DFT results

formula; symmetry; system; theory; remark; energy of substitution [eV]
triclinic Pt₅Se₈Te₂; P1̄, triclinic; S on the Se site (site 1 of 4), 1 in 16; HSE06+D3(BJ); -; -0.03
orthorhombic La₃InO₆; Cmc2₁, orthorhombic; Fe on the In site, 1 in 4; r2SCAN+rVV10; -; -0.09
tetragonal Cu₃AsSe₄; I4̄2m, tetragonal; Ag on the As site, 1 in 4; PBEsol; -; 0.48
tetragonal KMnCl₃; I4/mcm, tetragonal; O on the Cl site (2-fold site), 1 in 24; PBEsol; -; 0.34
GeO2; Pnma; In substituting for Ge, 1 in 8; r2SCAN; -; 2.93
Nb4MoSi3; C2/c; W substituting for Mo, 1 in 4; N12; doubtful: it includes the strain energy of another functional's geometry; 0.26
rhombohedral ZrCo₃B₂; R3̄m, rhombohedral; Hf on the Zr site (site 1 of 2), 1 in 6; PET-MAD-S 1.6 (machine-learned potential); -; -0.07
Cu3GaAl2Se6; C2; Co substituting for Al (site 1 of 3), 1 in 8; GAM; doubtful: it includes the strain energy of another functional's geometry; 1.22
tetragonal LaRhBN; P4/nmm, tetragonal; Gd on the La site, 1 in 8; PBEsol; -; -0.08
monoclinic YZr₂Zn₉; C2/m, monoclinic; Hf on the Zr site, 1 in 6; HSE06; -; 0.28
rhombohedral Pd₃S₈; R3̄, rhombohedral; P on the S site (4-fold site), 1 in 24; PBEsol; -; -0.40
rock-salt GaN; Fm-3m; Li substituting for Ga, 1 in 27; PET-OMat-S (machine-learned potential); -; 0.11
L12 Pt₃Ag; Pm3̄m, cubic; Sc on the Ag site, 1 in 8; HSE06; -; -4.87
tetragonal BaZn₂Sb₂; I4/mmm, tetragonal; Si on the Sb site, 1 in 10; PBEsol; -; 0.70
orthorhombic V₃Pd₄; Cmmm, orthorhombic; Ag on the Pd site (15-fold site), 1 in 16; HSE06; doubtful: it includes the strain energy of another functional's geometry; 0.63
MgHfNiZn; F-43m; In substituting for Mg, 1 in 8; SevenNet-l3i5 (machine-learned potential); -; 0.09
rhombohedral Hg₂Zn₅S₆Te; R3m, rhombohedral; Bi on the S site (site 2 of 6), 1 in 18; GAM; doubtful: it includes the strain energy of another functional's geometry; 1.98
rhombohedral Y₈P₃Te₄Se; R3̄m, rhombohedral; Zr on the Y site (next to 3 P and 3 Te), 1 in 16; r2SCAN; -; 1.24
tetragonal Ca₂Pt₄Zn₃Sn; P4̄m2, tetragonal; Li on the Zn site (5-fold site), 1 in 12; PET-OMAD-S (machine-learned potential); -; 0.47
hexagonal HfZrAsP; P6̄m2, hexagonal; Se on the P site, 1 in 8; r2SCAN; -; 0.77
trigonal Ba₅Nb₄O₁₅; P3̄m1, trigonal; Sc on the Nb site (3-fold site), 1 in 4; SCAN+rVV10; -; 3.57
tetragonal ScPdAuCu; I4̄m2, tetragonal; Ag on the Pd site, 1 in 8; optPBE-vdW; doubtful: it includes the strain energy of another functional's geometry; 1.16
triclinic Rb₄In₂S₅; P1̄, triclinic; Tl on the In site (site 2 of 2), 1 in 8; MACE-MPA-0+D3(BJ) (machine-learned potential); -; 1.26
tetragonal TiRh₄Zn₂Ge; P4/mmm, tetragonal; Pb on the Ge site, 1 in 4; SOGGA; doubtful: it includes the strain energy of another functional's geometry; 2.04